DFT results

1. CoCr2Se4 (Fd-3m): r2SCAN energy separation between the spin-up and spin-down valence band maxima 0.20 eV, E_CBM(opposite spin) − E_CBM 0.60 eV
2. monoclinic Sn5MnCl12 (C2/m): r²SCAN+U+rVV10 energy separation between the spin-up and spin-down valence band maxima 0.03 eV, E_CBM(opposite spin) − E_CBM 0.01 eV
3. trigonal NpTlNaF6 (P-31c): r²SCAN+U energy separation between the spin-up and spin-down valence band maxima 1.23 eV, E_CBM(opposite spin) − E_CBM 0.25 eV
4. CsEu(CO3)2 (C2/c): r2SCAN energy separation between the spin-up and spin-down valence band maxima 0.34 eV, E_CBM(opposite spin) − E_CBM 4.12 eV
5. orthorhombic LiVO(PO4)·2H2O (Cmce): r²SCAN+U energy separation between the spin-up and spin-down valence band maxima 1.53 eV, E_CBM(opposite spin) − E_CBM 0.73 eV
6. trigonal CrSrKCl6 (P-31c): r²SCAN+U+rVV10 energy separation between the spin-up and spin-down valence band maxima 0.19 eV, E_CBM(opposite spin) − E_CBM 1.31 eV
7. orthorhombic Yb2LiNaF8 (Cmcm): r2SCAN energy separation between the spin-up and spin-down valence band maxima 1.00 eV, E_CBM(opposite spin) − E_CBM 5.40 eV
8. triclinic Np3RhK2O12 (P1): r²SCAN+U energy separation between the spin-up and spin-down valence band maxima 0.18 eV, E_CBM(opposite spin) − E_CBM 1.16 eV